First-principles data

Mg2InCr3S8 in R-3m | SCAN+rVV10 (remark: not the ground state) | largest spin moment on one atom 2.981 μB
RaMgSbH in P3m1 | PBEsol | calculated band gap 1.56 eV
Gd2Au2Sn in P4/mbm | PBEsol+SOC | net magnetic moment 2.81 μB/atom
Mg14ZnSi in P-6m2 | PBEsol | density of states within about 0.4 eV of the Fermi level 0.411 states/eV per atom
Na3Ca3InP4 in P63mc, neutral Ca-on-Na antisite, 44-atom cell | r²SCAN+D4 | calculated widest gap near the Fermi level 1.235 eV | calculated gap between filled and empty levels 0.000 eV
TaRh3, slab cut parallel to the (0001) plane, t ≈ 11 Å, outermost Rh atoms replaced with Ni | r²SCAN | work function 4.88 eV
HfNb3V2N6 in P3m1, neutral vanadium monovacancy (v_V) (site 1 of 2), 48-atom supercell | r²SCAN | mean outward shift of the defect site's first shell of neighbours 0.085 Å | largest shift of a host atom 0.100 Å
Pb4SSe3 in Pmm2 | LDA | calculated gap between filled and empty levels 0.190 eV | calculated widest gap near the Fermi level 0.238 eV
ZrTiCu2Si4 in P4mm | r²SCAN+SOC | density of states within about 0.4 eV of the Fermi level 0.386 states/eV per atom
Mo2SSe2Te in P-6m2, neutral Mo vacancy (next to 3 Se and 3 Te), 36-atom cell | rVV10 | net spin moment of the cell 0.085 μB | largest spin moment on one atom 0.017 μB
CaRh6As4 in P-6m2, neutral rhodium monovacancy (VRh) (4-fold site), 33-atom supercell | r²SCAN | mean outward shift of the defect site's first shell of neighbours -0.050 Å | largest shift of a host atom 0.076 Å
RhCoCuAl3 in C2, Ni substituting for Rh, 1 in 4 | HSE06 | substitution energy 1.12 eV
Sr4Ni2Pt6Si7Ge in I-42m | HSE06 | formation energy -0.86 eV/atom
indium tantalate (InTaO4) in I4_1md, neutral oxygen monovacancy (VO) (next to 1 In and 2 Ta), 24-atom supercell | PBEsol | onset of strong absorption (10 per μm) 2.225 eV | reflectance at 589 nm 23.90 % | refractive index at 589 nm 2.883 | extinction coefficient at 589 nm 0.275 | refractive index at 193 nm 1.814 | extinction coefficient at 193 nm 1.429
Nb3Sb2Te5 in I-43m, phosphorus at the tellurium position (PTe) (4-fold site), substituted fraction x = 1/20 | HSE06 | calculated widest gap near the Fermi level 1.128 eV | calculated gap between filled and empty levels 0.000 eV
TaCo3Al2 in P4/mmm | PBEsol (remark: doubtful: the average over energy may be far from the value at the Fermi level itself, and can even change the other way) | density of states within about 0.4 eV of the Fermi level 0.583 states/eV per atom